DFT results

| Crystal | Symmetry | Method | DOS at the Fermi level [per eV per atom] |
|---|---|---|---|
| As4 Hf2 Ni2 Rh2 Ti1 | Pm, #6 | DFT-r2SCAN | 0.59 |